First-principles data

Task: estimate the r2SCAN+rVV10 with HSE06 band edges result for P63/mmc MoS2(0001) on P63mc CdSe(10-10).
Answer: valence offset (film less substrate) 0.370 eV and conduction offset (film less substrate) 0.359 eV

Q: What does r2SCAN+rVV10 with HSE06 band edges give for F-43m AlSb(110) on Fm-3m SrSe(100), fit 2?
A: The valence offset (film less substrate) is 1.15 eV and the conduction offset (film less substrate) is -0.239 eV.

Task: estimate the r2SCAN+rVV10 with HSE06 band edges result for P-3m1 HfS2(0001) on R-3m RbPrSe2(10-14) (remark: 4f levels left out).
Answer: valence offset (film less substrate) -1.26 eV and conduction offset (film less substrate) -1.93 eV

Q: What does r2SCAN+rVV10 with HSE06 band edges give for Pm-3m TlBr(110) on I-42d CuGaSe2(101), fit 2?
A: The valence offset (film less substrate) is -0.898 eV and the conduction offset (film less substrate) is -0.411 eV.

Q: What does r2SCAN+rVV10 with HSE06 band edges give for R-3m KSmS2(10-14) on Fd-3m Si(110), fit 2 (remark: 4f levels left out)?
A: The valence offset (film less substrate) is -1.75 eV and the conduction offset (film less substrate) is 0.228 eV.

Task: estimate the r2SCAN+rVV10 with HSE06 band edges result for Pnma dicalcium germanide (100) on a Pnnm ruthenium diantimonide (110) substrate.
Answer: valence offset (film less substrate) 0.378 eV and conduction offset (film less substrate) 0.551 eV

Task: estimate the r2SCAN+rVV10 with HSE06 band edges result for Cm ScAl3N4 (010) [wurtzite (11-20)] on a R-3m barium orthovanadate (0001) substrate.
Answer: valence offset (film less substrate) 1.63 eV and conduction offset (film less substrate) 1.33 eV

Q: What does r2SCAN+rVV10 with HSE06 band edges give for Cmc2_1 Ag2GeS3 (100) on a P6_3mc cadmium selenide (10-10) substrate?
A: The valence offset (film less substrate) is 0.0188 eV and the conduction offset (film less substrate) is 0.182 eV.